First-principles data

corundum (Al$_2$O$_3$), complex of F on the O site and N on the O site, charge -1, spin 1/2, about C1 symmetry, nucleus: O with 4 Al at 1.84 to 2.09 Å, 2.09 Å from the atom with the most spin / HSE06 (remark: this charge is never the stable one) / principal component of A(¹⁷O) with the smallest absolute value: -58.2 MHz / oxygen-17 hyperfine interaction tensor eigenvalue with the middle absolute value: -58.3 MHz / ¹⁷O HFC principal value A$_{ii}$ (greatest in magnitude): -70.1 MHz / core-polarisation term of the isotropic ¹⁷O HFCC: 1.94 MHz
BCl$_3$ on clean Ag(111), adsorbed without dissociation, 0.87/nm² / vdW-DF2 (remark: the same calculation in r2SCAN+rVV10 missed its lab check) / ΔE$_{ads}$ (negative means binding): -0.32 eV
substitutional Cl_Co at the coincidence boundary between B20 CoSi (001) and Ti (0001), A = 1.15 nm² per solute, coincidence lattice of 6:15 surface meshes, azimuthal rotation 0°, Ti strained by 3.4% and -0.5% / RPBE (remark: the same calculation in r2SCAN missed its lab check; an idealized interface, with no sites tried inside the Ti; the partner has distorted; a lower, rearranged form isn't counted; the interface was relaxed in a higher electronic state; the conductor would break within itself first) / free-surface minus interface segregation energy per solute atom (Rice-Wang, negative = embrittling), with the solute on the CoSi fracture surface: -2.11 eV
β-Ga2O3 in C2/m, Au on Ga's site, charge -2, on the Ga site with 6 O at 1.94 to 2.07 Å, atom: Ga with 6 O at 1.87 to 2.06 Å, 3.1 Å from the defect / r2SCAN ΔSCF (remark: such values missed their lab check, which had only other elements) / Ga 2p binding energy shift with respect to the corresponding site in the pristine bulk: -0.94 eV / Ga 2p core-level binding energy shift relative to the average over Ga sites in the perfect crystal: -0.98 eV / initial-state term of ΔE$_B$(Ga 2p) (defective minus perfect crystal, same site): -0.91 eV / ΔE$_B$(Ga 2p) due to final-state effects (vs. the same site in the pristine host): -0.03 eV
β-Si3N4 in P63/m, P on Si's site next to P on Si's site, net spin 0 μB at charge +2 and 1 μB at charge +1 / DD-r2SCAN (remark: one charge is never the lowest (negative U); the pair isn't bound at some charges; such values missed their lab check) / PL FWHM (0 K, electron capture, initial charge +2): 0.44 eV / emission bandwidth at 0 K for hole capture by a center of charge +1: 0.78 eV
C on Hf's site near the interface of monoclinic HfO2(001) on amorphous SiO2, distance from interface 2 into m-HfO$_2$: 0.4 Å, site bonded to 7 oxygen atoms / TASK (remark: one site in one model; a metastable level in HSE06; includes a wider rearrangement of the stack; the same calculation in HSE06 missed its lab check) / +1/0 transition energy with respect to the valence-band top of monoclinic HfO$_2$: 0.38 eV / 0/-1 transition energy with respect to the valence-band top of monoclinic HfO$_2$: 5.21 eV
gas-phase ligand-exchange reaction AlH$_2$F + SiH$_4$ → AlH$_3$ + SiH$_3$F / transition-state theory with Eckart tunneling on ωB97M-V//ωB97X-D3(BJ) (remark: not checked against measurements) / log10 of the fraction of collisions leading to reaction at 100 °C (high-pressure limit): -11.3 / log10 of the fraction of collisions leading to reaction at 200 °C (high-pressure limit): -9.7 / log10 of the fraction of collisions leading to reaction at 300 °C (high-pressure limit): -8.6 / log10 of the fraction of collisions leading to reaction at 400 °C (high-pressure limit): -7.8
glassy GeSe$_2$, reaction Se-Se + HBr → Se-Br + H-Se of one molecule with one Se-Se bond, at one 2.36 Å bond picked as typical, with the attacked Se bonded to 1 Ge and 1 Se, and the leaving Se to 1 Se and 1 Ge at an angle of 101° to the bond / transition-state theory on r2SCAN+rVV10 (remark: not checked against measurements; a learned potential made the glass; other bonds change too; no tunnelling or back reaction) / decadic logarithm of the kinetic prefactor in s⁻¹ with the zero-point vibrational term at 25 °C: 12.2 / decadic logarithm of the rate coefficient in s⁻¹ for a molecule in the site neighbouring the bond at 400 °C: 2.3 / lg r at 400 °C (reaction frequency r per bond in s⁻¹, gas uptake equilibrated at 1 bar): -3.0 / decadic logarithm of the kinetic prefactor in s⁻¹ with the zero-point vibrational term at 400 °C: 12.0 / decadic logarithm of the rate coefficient in s⁻¹ for a molecule in the site neighbouring the bond at 900 °C: 6.4 / lg r at 900 °C (reaction frequency r per bond in s⁻¹, gas uptake equilibrated at 1 bar): 0.6